RPBE at r2SCAN's lattice gives a Ge–H defect pair (Ge_C–Hᵢ) in carbon in #227 (charge state +1, C1 symmetry) a mean distance from H to 2 C neighbours (for the defect's H, 96-site cell, one k-point) of 1.145 Å.